Si(100)-(2×1), with one Cl on each dimer atom, etch step Cl(g) → Cl (on the site's own Si), with the surface's Ge-Si (the named bond) parted (the first reaction of Cl• near the Si-Ge back bond of (*Ge)(*Si)SiCl2; once the site has reacted with 1 Cl2; Ge in place of one of the site's Si neighbours), 1.18 nm² cell; transition-state theory on HSE06-D3(BJ)//r2SCAN+rVV10 (remark: this method missed its lab check on barriers; another bond may react more easily; includes the strain of a crowded layer; semilocal DFT tends to lower or remove radicals' barriers; the path was followed in a higher electronic state; the saddle may be that of another motion); log10 of the rate constant of crossing the barrier in s⁻¹ (from the adsorbed state, 25 °C): 9.8; log10 of the rate constant of crossing the barrier in s⁻¹ (from the adsorbed state, 250 °C): 10.8; log10 of the rate constant of crossing the barrier in s⁻¹ (from the adsorbed state, 600 °C): 11.3
amorphous SiO2 with 4.1 OH per nm², reaction (O)2Hf(NEtMe)2* + H2O → (O)2Hf(NEtMe)(OH)* + HNEtMe (co-reactant's ligand exchange; following O-H* + Hf(NEtMe)4 → O-Hf(NEtMe)3* + HNEtMe and then O-H* + O-Hf(NEtMe)3* → (O)2Hf(NEtMe)2* + HNEtMe; the grafted Hf is bonded to two O of the surface), 1.45 nm² cell; transition-state theory on r2SCAN+rVV10 (remark: this method missed its lab check on barriers; one patch of a glass that a learned potential made; the products lie above the transition state; the reference surface relaxed to a lower form); log10 of the rate constant of crossing the barrier in s⁻¹ (from the adsorbed state, 100 °C): 10.8; log10 of the rate constant of crossing the barrier in s⁻¹ (from the adsorbed state, 200 °C): 11.2; log10 of the rate constant of crossing the barrier in s⁻¹ (from the adsorbed state, 300 °C): 11.4; log10 of the rate constant of crossing the barrier in s⁻¹ (from the adsorbed state, 400 °C): 11.5
H-covered Ge(001)-2×1, strained by −1.5% in its plane, reaction H* + H* → H2(g) (recombinative desorption; both atoms leave one Ge atom) with both atoms from the first of two neighbouring top atoms that aren't dimerised (GeH-H and GeH-H), 2.48 nm² cell; transition-state theory on RPBE//r2SCAN+rVV10 (remark: r2SCAN+rVV10 missed its lab check on barriers); log10 of the rate constant of crossing the barrier in s⁻¹ (300 °C): 0.7; log10 of the rate constant of crossing the barrier in s⁻¹ (400 °C): 2.6; log10 of the rate constant of crossing the barrier in s⁻¹ (500 °C): 4.1
otherwise H-covered 4H-SiC(0001) with bilayer steps, reaction SiH3* → SiH2* + H* (decomposition of an adsorbed fragment; the group's H moves to a surface C atom that is two bonds from its site) at two neighbouring atoms of a step's edge (C-SiH3 and bare C), 2.62 nm² cell; transition-state theory on HSE06-D3(BJ)//r2SCAN+rVV10 (remark: r2SCAN+rVV10 missed its lab check on barriers); log10 of the rate constant of crossing the barrier in s⁻¹ (1100 °C): 10.8; log10 of the rate constant of crossing the barrier in s⁻¹ (1350 °C): 11.2; log10 of the rate constant of crossing the barrier in s⁻¹ (1600 °C): 11.4
β-Si3N4(0001) with 6.0 NH2 and 6.0 NH per nm², reaction N-SiH2Cl* + NH3 → N-SiH2(NH2)* + HCl (co-reactant's ligand exchange; following N-H* + SiH2Cl2 → N-SiH2Cl* + HCl; the grafted Si is bonded to one NH of the surface), 1.50 nm² cell; transition-state theory on ωB97M-V//r2SCAN+rVV10 with a CCSD(T) cluster correction (remark: r2SCAN+rVV10 missed its lab check on barriers; the products lie above the transition state); log10 of the rate constant of crossing the barrier in s⁻¹ (from the adsorbed state, 300 °C): 7.0; log10 of the rate constant of crossing the barrier in s⁻¹ (from the adsorbed state, 400 °C): 7.7
a-HfO2, surface OH number density = 6.7 per nm², etch step HF(g) → F (on 1 Hf) + H (on 1 O) (HF splitting its H-F bond, starting over Hf and O), 1.19 nm² supercell; transition-state theory on r2SCAN+rVV10 (remark: not checked against measurements; one patch of a glass that a learned potential made); log10 of the rate constant of crossing the barrier in s⁻¹ (from the adsorbed state, 25 °C): 9.7; log10 of the rate constant of crossing the barrier in s⁻¹ (from the adsorbed state, 250 °C): 10.8; log10 of the rate constant of crossing the barrier in s⁻¹ (from the adsorbed state, 600 °C): 11.4
otherwise H-saturated Si(001)(2×1) containing SB steps without rebonding, reaction CH3* + H* → CH4(g) (recombinative desorption) at two neighbouring atoms of a step's edge (Si-CH3 and Ge-H), 4.73 nm² supercell; transition-state theory on HSE06-D3(BJ)//r2SCAN+rVV10 with a ωB97M-V cluster correction (remark: r2SCAN+rVV10 missed its lab check on barriers; a spin crossing wasn't calculated; a state with two lone dangling bonds may have a lower, spin-polarized form); log10 of the rate constant of crossing the barrier in s⁻¹ (400 °C): -8.9; log10 of the rate constant of crossing the barrier in s⁻¹ (600 °C): -3.8; log10 of the rate constant of crossing the barrier in s⁻¹ (800 °C): -0.7; log10 of the rate constant of crossing the barrier in s⁻¹ (1000 °C): 1.5
otherwise H-covered AlN(0001)-2×2 with N adatoms, reaction NH2* + H* → NH3(g) (recombinative desorption) at an adatom and the nearest rest atom (N-H and Al-NH2), cell area 1.00 nm²; transition-state theory on rev-vdW-DF2//r2SCAN+rVV10 (remark: r2SCAN+rVV10 missed its lab check on barriers; the products lie above the transition state); log10 of the rate constant of crossing the barrier in s⁻¹ (1100 °C): 5.6; log10 of the rate constant of crossing the barrier in s⁻¹ (1350 °C): 6.6; log10 of the rate constant of crossing the barrier in s⁻¹ (1600 °C): 7.4
otherwise unpassivated In0.5Ga0.5P(110) surface, reaction H* + H* → H2(g) (recombinative desorption) at two bonded surface atoms (Ga-H and P-H), 1.36 nm² supercell; transition-state theory on HSE06-D3(BJ)//r2SCAN+rVV10 (remark: r2SCAN+rVV10 missed its lab check on barriers; a higher saddle may lie on the way; one random arrangement of the alloy); log10 of the rate constant of crossing the barrier in s⁻¹ (400 °C): 1.1; log10 of the rate constant of crossing the barrier in s⁻¹ (550 °C): 3.3; log10 of the rate constant of crossing the barrier in s⁻¹ (700 °C): 4.9
strained H/GaN(0001) (ε_∥ = +3.0%, H-covered away from the active site), reaction CH3* + H* → CH4(g) (recombinative desorption) at two neighbouring top atoms (Ga-CH3 and Ga-H), H on 3 of every 4 surface atoms, 1.11 nm² slab cell; transition-state theory on rev-vdW-DF2//r2SCAN+rVV10 (remark: r2SCAN+rVV10 missed its lab check on barriers); log10 of the rate constant of crossing the barrier in s⁻¹ (700 °C): 1.2; log10 of the rate constant of crossing the barrier in s⁻¹ (900 °C): 3.2; log10 of the rate constant of crossing the barrier in s⁻¹ (1100 °C): 4.6
otherwise clean Si(001)-2×1 with one P atom in the nearest top site of the same kind that isn't bonded to the site, reaction SiH2* → SiH* + H* (decomposition of an adsorbed fragment; the group's H moves to a surface Si atom that is two bonds from its site) bridging the two atoms of one dimer (Si and Si), 2.36 nm² supercell; transition-state theory on r2SCAN+rVV10 (remark: this method missed its lab check on barriers); log10 of the rate constant of crossing the barrier in s⁻¹ (400 °C): 7.4; log10 of the rate constant of crossing the barrier in s⁻¹ (600 °C): 8.7; log10 of the rate constant of crossing the barrier in s⁻¹ (800 °C): 9.5; log10 of the rate constant of crossing the barrier in s⁻¹ (1000 °C): 10.1
H-passivated Si(001)-2×1, except at the reaction site, with a single Sb atom in the closest non-bonded top-layer site of the same type, reaction Si2H6(g) → SiH3* + SiH3* (dissociative adsorption) at the two atoms of one dimer (bare Si and bare Si), no H on Sb, 2.36 nm² surface cell; transition-state theory on rev-vdW-DF2//r2SCAN+rVV10 (remark: r2SCAN+rVV10 missed its lab check on barriers); log10 of the rate constant of crossing the barrier in s⁻¹ (from the adsorbed state, 800 °C): 10.6; log10 of the rate constant of crossing the barrier in s⁻¹ (from the adsorbed state, 1000 °C): 10.9
(0001) surface of rhenium carrying 1.0 Cl per nm² on the terrace, etch step *Re + *Cl → ReCl(g) (the Re is an adatom, and takes Cl from the terrace), 1.05 nm² supercell; transition-state theory on r2SCAN+rVV10 (remark: not checked against measurements; the products lie above the transition state); log10 of the rate constant of crossing the barrier in s⁻¹ (25 °C): 2.3; log10 of the rate constant of crossing the barrier in s⁻¹ (250 °C): 6.9; log10 of the rate constant of crossing the barrier in s⁻¹ (600 °C): 9.4
hydroxylated m-ZrO2(-111), OH_br density = 4.5 nm⁻² (br = bridging), reaction O-H* + O-Hf(NMe2)3* → (O)2Hf(NMe2)2* + HNMe2 (later ligand exchange; following O-H* + Hf(NMe2)4 → O-Hf(NMe2)3* + HNMe2; the grafted Hf is bonded to two O of the surface), 1.33 nm² supercell; transition-state theory on HSE06-D3(BJ)//r2SCAN+rVV10 (remark: r2SCAN+rVV10 missed its lab check on barriers; may be largely strain); log10 of the rate constant of crossing the barrier in s⁻¹ (100 °C): -2.8; log10 of the rate constant of crossing the barrier in s⁻¹ (200 °C): 0.6; log10 of the rate constant of crossing the barrier in s⁻¹ (300 °C): 2.7; log10 of the rate constant of crossing the barrier in s⁻¹ (400 °C): 4.2
otherwise clean Si0.25Ge0.75(001)-2×1, reaction H* + H* → H2(g) (recombinative desorption) at neighbouring atoms of two dimers in one row (Si-H and Si-H), 2.51 nm² cell; transition-state theory on r2SCAN+rVV10 (remark: this method missed its lab check on barriers; one random arrangement of the alloy); log10 of the rate constant of crossing the barrier in s⁻¹ (300 °C): -4.3; log10 of the rate constant of crossing the barrier in s⁻¹ (400 °C): -1.7; log10 of the rate constant of crossing the barrier in s⁻¹ (500 °C): 0.3
hydroxylated rutile-phase SnO2(110) bearing 4.7 terminal and 4.7 bridging OH groups per nm², reaction O-Sn(NMe2)3* + H2O → O-Sn(NMe2)2(OH)* + HNMe2 (co-reactant's ligand exchange; following O-H* + Sn(NMe2)4 → O-Sn(NMe2)3* + HNMe2; the grafted Sn is bonded to one O and one OH of the surface), 1.29 nm² supercell; transition-state theory on rev-vdW-DF2//r2SCAN+rVV10 (remark: r2SCAN+rVV10 missed its lab check on barriers; a barrierless path may exist; a lower path may exist; sensitive to the slab's thickness); log10 of the rate constant of crossing the barrier in s⁻¹ (from the adsorbed state, 300 °C): 5.7; log10 of the rate constant of crossing the barrier in s⁻¹ (from the adsorbed state, 400 °C): 6.8